Computed values

When Ti3NbC2N2 (R-3m) (at 9 GPa) is calculated with DFT-r2SCAN, the relative volume change is -2.908 %.